[MACE-MPA-0 (machine-learned potential)] Ta2WB6 (space group R-3m): isotropic aggregate VS = 3.878 km s⁻¹, ΘD (elastic) = 610.4 K
[MACE-MPA-0 (machine-learned potential)] HfAg4Au4 (space group Cm): isotropic aggregate VS = 1.358 km s⁻¹, ΘD (elastic) = 173.5 K
[PET-MAD-S 1.6 (machine-learned potential)] MgHg2Se2S (space group P1): isotropic aggregate VS = 1.537 km s⁻¹, ΘD (elastic) = 171.2 K
[GGA-PBEsol] RbLiZnO2 (space group C2/m): isotropic aggregate VS = 2.561 km s⁻¹, ΘD (elastic) = 357.2 K
[MACE-MPA-0 (machine-learned potential)] Ba2ZrTaO6 (space group Fm-3m): isotropic aggregate VS = 3.222 km s⁻¹, ΘD (elastic) = 435.8 K
[MACE-MPA-0 (machine-learned potential)] Li6TaBiO8 (space group Fmm2): isotropic aggregate VS = 3.061 km s⁻¹, ΘD (elastic) = 465.7 K
[GGA-PBEsol] ordered In0.5Al0.5P0.25Sb0.75 (space group Cm): isotropic aggregate VS = 2.373 km s⁻¹, ΘD (elastic) = 255.3 K
[PET-MAD-S 1.6 (machine-learned potential)] Sr6As2PAt3 (space group C2/m): isotropic aggregate VS = 1.653 km s⁻¹, ΘD (elastic) = 163.5 K
[PET-MAD-S 1.6 (machine-learned potential)] Sc10Ag8SnSi (space group I4/mmm): isotropic aggregate VS = 2.097 km s⁻¹, ΘD (elastic) = 258.0 K
[r²SCAN] Cs4IrSO3 (space group Cm): isotropic aggregate VS = 1.299 km s⁻¹, ΘD (elastic) = 141.0 K
[r²SCAN] Ag2SnGeSi2P6 (space group P1): isotropic aggregate VS = 2.951 km s⁻¹, ΘD (elastic) = 355.8 K
[PET-OMat-S (machine-learned potential)] Cu4Co2SiGeO10 (space group Cm): isotropic aggregate VS = 2.734 km s⁻¹, ΘD (elastic) = 399.2 K
[MACE-MPA-0 (machine-learned potential)] ordered MnRu2Sb0.25As0.75 (space group Pm-3m): isotropic aggregate VS = 2.683 km s⁻¹, ΘD (elastic) = 371.4 K
[SevenNet-l3i5 (machine-learned potential)] CrMoPt2Ni12 (space group Cmmm): isotropic aggregate VS = 2.444 km s⁻¹, ΘD (elastic) = 360.7 K
[PET-MAD-S 1.6 (machine-learned potential)] Ti2Au2AlGa3 (space group Fmmm): isotropic aggregate VS = 2.250 km s⁻¹, ΘD (elastic) = 298.6 K
[r²SCAN] Sc5GeSeS4 (space group C2/m): isotropic aggregate VS = 3.880 km s⁻¹, ΘD (elastic) = 468.4 K
[PET-OMat-S (machine-learned potential)] ordered Ta0.5Nb0.5As1.75P0.25 (space group P1): isotropic aggregate VS = 3.048 km s⁻¹, ΘD (elastic) = 382.6 K
[PET-OMat-S (machine-learned potential)] Y3Cu3AlIn2 (space group Amm2): isotropic aggregate VS = 2.579 km s⁻¹, ΘD (elastic) = 311.8 K
[SevenNet-l3i5+D3(BJ) (machine-learned potential)] ordered Cs0.5Rb1.5PdSe2 (space group Cm): isotropic aggregate VS = 1.547 km s⁻¹, ΘD (elastic) = 166.2 K
[PET-OMat-S+D3(BJ) (machine-learned potential)] ordered MgSe0.1S0.1Te0.8 (space group C222): isotropic aggregate VS = 1.784 km s⁻¹, ΘD (elastic) = 190.6 K
[PET-OMat-S (machine-learned potential)] Ir4Rh6NiPt3 (space group P1): isotropic aggregate VS = 2.853 km s⁻¹, ΘD (elastic) = 389.9 K
[PET-OMat-S (machine-learned potential)] Hf4NiPtSi6 (space group Fmm2): isotropic aggregate VS = 2.554 km s⁻¹, ΘD (elastic) = 336.7 K
[GGA-PBEsol] FrRhF6 (space group R-3): isotropic aggregate VS = 0.965 km s⁻¹, ΘD (elastic) = 121.1 K
[GGA-PBEsol] Li2Ba2ZrS5 (space group C2/m): isotropic aggregate VS = 2.574 km s⁻¹, ΘD (elastic) = 301.5 K
[GGA-PBEsol] ZrPd3Hg4 (space group I4/mmm): isotropic aggregate VS = 1.342 km s⁻¹, ΘD (elastic) = 171.9 K
[MACE-MPA-0 (machine-learned potential)] Be2Mg5ZnS8 (space group C2): isotropic aggregate VS = 3.287 km s⁻¹, ΘD (elastic) = 401.8 K
[vdW-DF-cx] ordered Cs0.5Rb0.5HBrCl (space group C2): isotropic aggregate VS = 1.319 km s⁻¹, ΘD (elastic) = 141.7 K
[SevenNet-l3i5 (machine-learned potential)] MnW3Fe2B4 (space group Amm2): isotropic aggregate VS = 2.966 km s⁻¹, ΘD (elastic) = 458.2 K
[GGA-PBEsol] Si3Ge2C (space group Cmc21): isotropic aggregate VS = 4.392 km s⁻¹, ΘD (elastic) = 565.1 K
[MACE-MPA-0 (machine-learned potential)] Cu4Zn2SnGeSe8 (space group C2): isotropic aggregate VS = 2.043 km s⁻¹, ΘD (elastic) = 238.6 K
[MACE-MPA-0 (machine-learned potential)] HfTi7Ta4Fe4 (space group C2/m): isotropic aggregate VS = 2.249 km s⁻¹, ΘD (elastic) = 300.1 K
[GGA-PBEsol] Rb2Cd2OSe2 (space group C2/m): isotropic aggregate VS = 1.649 km s⁻¹, ΘD (elastic) = 183.4 K